Task: estimate the r2SCAN meta-GGA result for a RhSn/Ge (111) Schottky contact.
Answer: interface energy 0.30 J/m²

Task: estimate the r2SCAN+rVV10 result for orthorhombic Gd$_3$GaO$_6$ (110) on top of orthorhombic Ba$_2$PdF$_6$ (111).
Answer: work of separation 1.19 J/m², shortest distance across 2.35 Å and interface dipole 1.02 eV